DFT results

At the DFT (r2SCAN) level, interstitial F at the B20 CoSi(001)/Ti(0001) coincidence interface (one solute atom per 1.15 nm², matched at 6:15 surface cells, rotated by 0°, Ti strained by 3.4% and -0.5%) (remark: this method missed its lab check; an idealized interface, with no sites tried inside the Ti; the partner has distorted; r2SCAN probably overstates its magnetism; a lower, rearranged form isn't counted; may not be fully relaxed; the host has moments that may be an artifact; the interface was relaxed in a higher electronic state; the conductor would break within itself first) shows a Rice-Wang embrittlement energy per solute atom, signed negative for embrittlers and positive for cohesion enhancers, solute ending up on the Ti fracture surface of -1.96 eV and a change in ideal work of separation per area, solute remaining on the Ti surface of -0.27 J/m2. According to r2SCAN ΔSCF on r2SCAN+rVV10 geometries, a Cl atom (in C2H7Cl2HfN2; bonded to Hf; accepting an H bond from O; one of 2 alike) of the adsorbed product of the step O-HfCl3* + Me2NNH2 → O-HfCl2(NHNMe2)* + HCl (earlier: HfCl4 binds at O-H and loses Cl as HCl) on α-cristobalite SiO₂ (101) with silanol number α_OH = 4.9 nm⁻² (single silanols) (coverage 0.61 per nm²) (remark: its lab check passed, but had no case like this; the product may have lower forms) has a binding energy E_b of the chlorine 2p3/2 level with respect to the vacuum level of the surface without adsorbates (calibrated to one measured line) of 204.59 eV. At the rev-vdW-DF2 level, the dissociation of Si₂Cl₆* into SiCl₂SiCl₃* and Cl* on the Si-terminated CoSi₂(111) surface precovered with 16.1 Si atoms/nm² (1.12 nm² cell) shows a length of the breaking Si-Cl bond in the transition state of 2.17 angstrom, a ν_imag of the transition state (magnitude, slab frozen) of 68 cm-1, a Bader charge on the adsorbate in the transition state (net) of -0.37 e and a ZPE correction to E_a,fwd of -0.03 eV. At the optB88-vdW//rev-vdW-DF2 level, Ir(CH2CHCH2)(CO)2 adsorbed on Ir(100) (remark: the same calculation in rev-vdW-DF2 missed its lab check) shows a formation energy taking Ir(s), CH₄(g), H₂O(g) and H₂(g) as the reference states of 3.53 eV. At the r2SCAN with HSE06 band edges level, interstitial Mg in InAl3P4 (space group P-43m) (an ordered alloy) (remark: a lower state may be missing; the guest may have taken a host atom's site) shows a zero-phonon energy for hole capture at a centre of charge 0 of 2.09 eV, a d_FC (hole capture, initial charge state 0) of 1.06 eV and a 300 K emission peak width (FWHM) for capture of a VBM hole by the 0 charge state of 0.56 eV. At the LDA on r2SCAN+rVV10 geometries level, a freestanding (010)-oriented HfO₂ thin film 6 cation layers thick, cut from the ferroelectric orthorhombic Pca2_1 phase (polar axis c, with 2 HF taken up on each face per 26 Å² cell) (remark: not checked against measurements; the bare film is only metastable) shows an integral adsorption energy per HF, starting from the uncovered film (negative for exothermic uptake) of -2.635 eV. According to hybrid DFT (HSE06), Os at the In position in bixbyite In₂O₃ (charge +1, spin 1, on the In site with 6 O at a mean 2.18 Å, about Ci symmetry, nucleus: In with 6 O at 2.12 to 2.22 Å, 3.83 Å from the atom with the most spin, mean of 4 alike) has a C_Q(¹¹⁵In) of -123 MHz, a nuclear quadrupole coupling asymmetry η of 0.60, an integrated spin magnetization in the atom's Voronoi volume of 0.001 electrons and an atomic s spin population ρ_s (PAW sphere) of 0.001 electrons. At the harmonic transition-state theory on RPBE//rev-vdW-DF2 level, decomposition of adsorbed SiCl₃CH₃ to adsorbed CH₃ and adsorbed SiCl₃ on Si/Ti-terminated Ti₅Si₃(0001) (remark: the program warned about an electronic state; only an estimate, as no saddle converged) shows a log10(k_rev/s⁻¹) at 300 °C, per site at unit coverages of -6.4 and a reactive sticking coefficient at 300 °C (log10) of -8.5. According to optB88-vdW//rev-vdW-DF2, the reaction Si3H8* + I* → SiH3SiH2SiH2* + HI* on Si-terminated tetragonal MoSi2(112) precovered with 5.6 I per nm² (1.24 nm² cell) (remark: not checked against measurements; the surface itself rearranges; the layer rearranges into a higher form than its reference, and a lower one may exist; the search may have missed a lower arrangement of the layer) has a ΔE of reaction with adsorbates at infinite separation of 0.56 eV. At the HISS level, C on O's site in hexagonal La2O3 (space group P-3m1) (net spin 1 μB at charge +1 and 2 μB at charge 0, in a metastable form at charge +1) (remark: one charge is never the lowest (negative U); a lower electronic state was found; such values missed their lab check) shows a vertical emission energy for recombination of a conduction band electron with the defect in charge state +1 of 2.76 eV and a vertical absorption energy for exciting an electron from the defect at charge 0 to the conduction band of 4.41 eV. According to HSE06 on r2SCAN geometries, a Zn atom (neighbours O at 1.97, 2.02 and 2.04 Å; H at 1.70 Å; nearest metal Zn at 2.99 Å; 1.7 Å from the defect) at two interstitial H from a split H2 (charge 0; as one H on metal and a hydroxyl; the metals nearest to either H are Zn at 1.7 Å, Zn at 1.8 Å, Zn at 2.2 Å, In at 2.6 Å and In at 2.8 Å) in In-Ga-Zn oxide (amorphous, 2:1:3 metal atomic ratio) (remark: such values missed their lab check; a learned potential made the glass) has a zinc-67 quadrupolar coupling C_Q of -8.4 MHz and an asymmetry parameter of the nuclear quadrupole interaction of 0.64. At the RPBE//r2SCAN+rVV10 level, the reaction N (adatom) + Sb (top layer) → N (top layer) + Sb (adatom) (incorporation of an adatom) on clean Si(001)-(2×1) with its surface layer replaced by Sb (2.36 nm² cell) (remark: not checked against measurements; includes a rearrangement of the surface) shows an incorporation energy (negative if favourable) of -2.17 eV.